Calculated properties

Within r²SCAN, Ca4CuGa3 (space group Pmm2) is found to have a small-sphere absorption in water over the 400–700 nm range of 32 μm²/μm³ and a small-sphere absorption in water over the 700–1350 nm range of 6.3 μm²/μm³.